LAK on r2SCAN geometries gives an O atom (bonded to 2 In and 1 Ga; 3.83 Å from the defect) at an O vacancy holding one H (charge -1; as H on metal; the missing O was bonded to 3 In; nearest metals In at 1.8 Å, In at 2.3 Å, In at 2.5 Å, Zn at 2.9 Å and Ga at 3.0 Å) in amorphous In-Ga-Zn oxide (In:Ga:Zn = 2:3:1) (remark: such values missed their lab check; a learned potential made the glass; metals trap two of the electrons, and in HSE06 such forms are almost never as stable as charge +1) a ¹⁷O QCC (C_Q) of 4.71 MHz. r2SCAN predicts that an O atom (bonded to 4 Zn; 2.66 Å from the defect) at an O vacancy with one H 2.1 Å away (charge -1; as H on metal; the missing O was bonded to 1 Ga and 2 Zn; the metals nearest to the vacant site are Ga at 1.4 Å, Zn at 1.7 Å, Zn at 1.7 Å, Zn at 2.9 Å and Ga at 3.2 Å) in a-GaZnO (Ga:Zn = 1:5) (remark: such values missed their lab check; a learned potential made the glass; metals trap two of the electrons, and in HSE06 such forms are almost never as stable as charge +1) has a ¹⁷O QCC (C_Q) of -1.88 MHz and a quadrupole asymmetry parameter η of 0.52. r2SCAN with semicore states predicts that an O atom (bonded to 1 Ga and 2 Zn at 1.83 to 1.98 Å) in amorphous Ga-Zn oxide (Ga:Zn = 1:1) (defect-free, quenched sample 3) (remark: such values missed their lab check; a learned potential made the glass) has a ¹⁷O QCC (C_Q) of 3.21 MHz. LAK on r2SCAN geometries predicts that an O atom (bonded to 2 Ga and 1 Zn; 3.90 Å from the defect) at an O vacancy holding one H (charge -1; as H on metal; the missing O was bonded to 2 Ga and 2 Zn; nearest metals Ga at 1.8 Å, Zn at 2.1 Å, Zn at 2.1 Å, Ga at 2.4 Å and Ga at 3.3 Å) in amorphous Ga-Zn oxide (Ga:Zn = 2:1) (remark: such values missed their lab check; a learned potential made the glass; metals trap two of the electrons; includes a lasting rearrangement of the glass) has a ¹⁷O QCC (C_Q) of 4.55 MHz. r2SCAN predicts that an O atom (bonded to 2 In and 1 Ga; 3.39 Å from the defect) at interstitial H (charge -1; as H on metal; nearest metals Ga at 1.6 Å, Ga at 2.9 Å, In at 2.9 Å, In at 3.0 Å and Ga at 3.2 Å) in a-InGaO (In:Ga = 3:1) (remark: such values missed their lab check; a learned potential made the glass; usually not the lowest form at this charge) has a ¹⁷O QCC (C_Q) of 4.17 MHz and a quadrupole asymmetry parameter η of 0.68. LAK on r2SCAN geometries gives an O atom (bonded to 1 In and 2 Ga; 1.92 Å from the defect) at an O vacancy with one H 2.5 Å away (charge +1; as H on metal; the missing O was bonded to 3 Ga; the metals nearest to the vacant site are Ga at 1.8 Å, Ga at 2.2 Å, Ga at 2.3 Å, Zn at 2.8 Å and Ga at 3.1 Å) in amorphous In-Ga-Zn oxide (In:Ga:Zn = 1:4:1) (remark: such values missed their lab check; a learned potential made the glass) a ¹⁷O QCC (C_Q) of 5.43 MHz. r2SCAN with semicore states predicts that an O atom (bonded to 3 In at 2.06 to 2.13 Å) in amorphous In-Ga oxide (In:Ga = 2:1) (defect-free, quenched sample 3) (remark: such values missed their lab check; a learned potential made the glass) has a ¹⁷O QCC (C_Q) of 4.82 MHz. r2SCAN predicts that an O atom (bonded to 1 Ga and 3 Zn; 3.11 Å from the defect) at an O vacancy with one H 4.0 Å away (charge -1; as H on metal; the missing O was bonded to 2 Ga and 2 Zn; the metals nearest to the vacant site are Ga at 1.3 Å, Zn at 1.8 Å, Zn at 2.0 Å, Zn at 3.1 Å and Ga at 3.6 Å) in amorphous In-Ga-Zn oxide (In:Ga:Zn = 1:3:6) (remark: such values missed their lab check; a learned potential made the glass; metals trap two of the electrons, and in HSE06 such forms are almost never as stable as charge +1; includes a lasting rearrangement of the glass) has a ¹⁷O QCC (C_Q) of 2.32 MHz and a quadrupole asymmetry parameter η of 0.76. r2SCAN with semicore states predicts that an O atom (bonded to 2 In and 1 Ga at 1.80 to 2.10 Å) in amorphous In-Ga-Zn oxide (In:Ga:Zn = 10:1:1) (defect-free, quenched sample 6) (remark: such values missed their lab check; a learned potential made the glass) has a ¹⁷O QCC (C_Q) of 5.26 MHz. r2SCAN predicts that an O atom (bonded to 4 Zn; 3.20 Å from the defect) at interstitial H (charge +1; as a hydroxyl; nearest metals Ga at 2.5 Å, Zn at 2.5 Å, Zn at 2.8 Å, Ga at 3.0 Å and Zn at 3.3 Å) in a-GaZnO (Ga:Zn = 1:2) (remark: such values missed their lab check; a learned potential made the glass; includes a lasting rearrangement of the glass) has a ¹⁷O QCC (C_Q) of -2.15 MHz and a quadrupole asymmetry parameter η of 0.75. r2SCAN with semicore states gives an O atom (bonded to 2 In, 1 Ga and 1 Zn at 1.93 to 2.34 Å) in amorphous indium gallium zinc oxide with an atomic ratio of In:Ga:Zn = 3:1:1 (defect-free, melt-quenched sample 7) (remark: such values missed their lab check; a learned potential made the glass) a ¹⁷O QCC (C_Q) of 2.39 MHz. LAK on r2SCAN geometries predicts that an O atom (bonded to 1 In and 2 Ga at 1.86 to 2.21 Å) in amorphous indium gallium zinc oxide with an atomic ratio of In:Ga:Zn = 1:3:2 (defect-free, melt-quenched sample 8) (remark: such values missed their lab check; a learned potential made the glass) has a ¹⁷O QCC (C_Q) of 3.58 MHz. LAK on r2SCAN geometries predicts that an O atom (bonded to 3 Ga at 1.82 to 1.96 Å) (the higher in coupling of 2 such) in a-InGaO (In:Ga = 1:5) (defect-free, melt-quenched sample 5) (remark: such values missed their lab check; a learned potential made the glass) has a ¹⁷O QCC (C_Q) of 5.64 MHz. r2SCAN predicts that an O atom (bonded to 3 Ga; 3.33 Å from the defect) (the higher in coupling of 2 such) at an O vacancy (charge +2; the missing O was bonded to 3 Ga; nearest metals Ga at 1.7 Å, Ga at 2.0 Å, Ga at 2.8 Å, Ga at 3.3 Å and Ga at 3.3 Å) in amorphous Ga2O3 (remark: such values missed their lab check; a learned potential made the glass; includes a lasting rearrangement of the glass) has a ¹⁷O QCC (C_Q) of 6.73 MHz and a quadrupole asymmetry parameter η of 0.43. HSE06 on r2SCAN geometries predicts that an O atom (bonded to 3 In and 1 Ga; 3.34 Å from the defect) at interstitial H (charge +1; as a hydroxyl; nearest metals In at 2.6 Å, In at 2.6 Å, In at 3.0 Å, In at 3.4 Å and In at 3.4 Å) in a-InGaO (In:Ga = 1:1) (remark: such values missed their lab check; a learned potential made the glass; the sign means little, as η is near 1) has a ¹⁷O QCC (C_Q) of 2.63 MHz. LAK on r2SCAN geometries gives an O atom (bonded to 3 Ga; 3.93 Å from the defect) at interstitial H (charge +1; as a hydroxyl; nearest metals Ga at 2.3 Å, Ga at 2.3 Å, Ga at 2.5 Å, Ga at 3.3 Å and Ga at 3.3 Å) in a-GaZnO (Ga:Zn = 5:1) (remark: such values missed their lab check; a learned potential made the glass) a ¹⁷O QCC (C_Q) of 5.14 MHz. r2SCAN predicts that an O atom (bonded to 2 Ga and 1 Zn; 3.34 Å from the defect) at interstitial H (charge -1; as H on metal; nearest metals In at 1.7 Å, Ga at 2.5 Å, Ga at 3.1 Å, Ga at 3.1 Å and In at 3.2 Å) in amorphous indium gallium zinc oxide with an atomic ratio of In:Ga:Zn = 1:2:1 (remark: such values missed their lab check; a learned potential made the glass; usually not the lowest form at this charge) has a ¹⁷O QCC (C_Q) of 5.74 MHz and a quadrupole asymmetry parameter η of 0.51. LAK on r2SCAN geometries predicts that an O atom (bonded to 1 In and 3 Ga; 3.61 Å from the defect) at interstitial H (charge +1; as a hydroxyl; nearest metals Zn at 2.4 Å, Ga at 2.5 Å, In at 2.6 Å, In at 2.8 Å and In at 2.9 Å) in amorphous indium gallium zinc oxide with an atomic ratio of In:Ga:Zn = 4:1:1 (remark: such values missed their lab check; a learned potential made the glass) has a ¹⁷O QCC (C_Q) of -3.17 MHz. r2SCAN gives an O atom (neighbours Zn at 1.87 Å (which has 4 O), Zn at 1.92 Å (4 O), Zn at 1.96 Å (4 O); 3.88 Å from the defect) at an O vacancy holding one H (charge -1; as H on metal; the missing O was bonded to 1 In and 3 Zn; nearest metals In at 1.5 Å, Zn at 1.8 Å, Zn at 1.9 Å, Zn at 2.2 Å and In at 3.3 Å) in a-InZnO (In:Zn = 1:3) (remark: such values missed their lab check; a learned potential made the glass; it may ionize in a larger cell; metals trap two of the electrons, and in HSE06 such forms are almost never as stable as charge +1) a ¹⁷O QCC (C_Q) of 4.20 MHz and a quadrupole asymmetry parameter η of 0.67. r2SCAN predicts that an O atom (bonded to 1 In, 1 Ga and 2 Zn; to 1 In, 1 Ga and 1 Zn without the defect; 2.80 Å from the defect) at interstitial H (charge +1; as a hydroxyl; nearest metals Zn at 2.4 Å, Zn at 2.4 Å, Zn at 2.5 Å, In at 2.7 Å and Zn at 2.8 Å) in amorphous In-Ga-Zn oxide (In:Ga:Zn = 1:1:2) (remark: such values missed their lab check; a learned potential made the glass; includes a lasting rearrangement of the glass) has a ¹⁷O QCC (C_Q) of 2.06 MHz and a quadrupole asymmetry parameter η of 0.89. LAK on r2SCAN geometries gives an O atom (bonded to 3 In and 1 Zn at 2.04 to 2.31 Å) in a-InZnO (In:Zn = 5:1) (defect-free, melt-quenched sample 3) (remark: such values missed their lab check; a learned potential made the glass) a ¹⁷O QCC (C_Q) of -1.83 MHz. LAK on r2SCAN geometries gives an O atom (bonded to 2 In and 2 Zn; 3.66 Å from the defect) at interstitial H (charge +1; as a hydroxyl; nearest metals Zn at 2.4 Å, In at 2.5 Å, Zn at 2.5 Å, In at 2.9 Å and Zn at 3.1 Å) in a-InZnO (In:Zn = 2:1) (remark: such values missed their lab check; a learned potential made the glass) a ¹⁷O QCC (C_Q) of 2.15 MHz. r2SCAN with semicore states gives an O atom (bonded to 3 In and 1 Ga at 1.88 to 2.23 Å) in amorphous indium gallium zinc oxide with an atomic ratio of In:Ga:Zn = 2:1:1 (defect-free, melt-quenched sample 8) (remark: such values missed their lab check; a learned potential made the glass) a ¹⁷O QCC (C_Q) of 1.52 MHz. LAK on r2SCAN geometries predicts that an O atom (bonded to 2 In, 1 Ga and 1 Zn; 2.95 Å from the defect) at an O vacancy holding two H (charge +2; as one H on metal and a hydroxyl; the missing O was bonded to 2 In, 1 Ga and 1 Zn; nearest metals In at 2.2 Å, Zn at 2.2 Å, In at 2.3 Å, Ga at 2.3 Å and In at 3.4 Å) in amorphous indium gallium zinc oxide with an atomic ratio of In:Ga:Zn = 5:1:3 (remark: such values missed their lab check; a learned potential made the glass) has a ¹⁷O QCC (C_Q) of -2.20 MHz. LAK on r2SCAN geometries predicts that an O atom (bonded to 2 In and 1 Ga at 1.83 to 2.14 Å) in amorphous In-Ga-Zn oxide (In:Ga:Zn = 3:2:1) (defect-free, quenched sample 7) (remark: such values missed their lab check; a learned potential made the glass) has a ¹⁷O QCC (C_Q) of 4.91 MHz. r2SCAN predicts that an O atom (bonded to 1 Ga and 2 Zn; 3.73 Å from the defect) at an O vacancy with one H 2.3 Å away (charge -1; as H on metal; the missing O was bonded to 3 In and 1 Ga; the metals nearest to the vacant site are In at 1.9 Å, In at 1.9 Å, Ga at 2.1 Å, In at 2.6 Å and Ga at 3.6 Å) in non-crystalline InGaZnO₄ (remark: such values missed their lab check; a learned potential made the glass; it may ionize in a larger cell; metals trap two of the electrons, and in HSE06 such forms are almost never as stable as charge +1) has a ¹⁷O QCC (C_Q) of 2.84 MHz and a quadrupole asymmetry parameter η of 0.82. r2SCAN gives an O atom (bonded to 4 Zn; to 1 Ga and 3 Zn without the defect; 3.79 Å from the defect) at interstitial H (charge +1; as a hydroxyl; nearest metals Zn at 2.5 Å, Zn at 2.6 Å, In at 2.8 Å, In at 2.8 Å and In at 3.2 Å) in amorphous In-Ga-Zn oxide (In:Ga:Zn = 2:1:2) (remark: such values missed their lab check; a learned potential made the glass; includes a lasting rearrangement of the glass) a ¹⁷O QCC (C_Q) of 1.79 MHz and a quadrupole asymmetry parameter η of 0.72. LAK on r2SCAN geometries predicts that an O atom (bonded to 1 Ga and 3 Zn; 3.19 Å from the defect) at an O vacancy holding one H (charge +1; as H on metal; the missing O was bonded to 2 In and 1 Ga; nearest metals In at 2.1 Å, In at 2.3 Å, Ga at 2.7 Å, Zn at 3.0 Å and Ga at 3.2 Å) in amorphous In-Ga-Zn oxide (In:Ga:Zn = 2:1:3) (remark: such values missed their lab check; a learned potential made the glass; includes a lasting rearrangement of the glass) has a ¹⁷O QCC (C_Q) of -3.05 MHz. LAK on r2SCAN geometries gives an O atom (bonded to 2 In and 1 Zn at 1.94 to 2.13 Å) in a-InZnO (In:Zn = 1:1) (defect-free, melt-quenched sample 7) (remark: such values missed their lab check; a learned potential made the glass; the sign means little, as η is near 1) a ¹⁷O QCC (C_Q) of 2.84 MHz.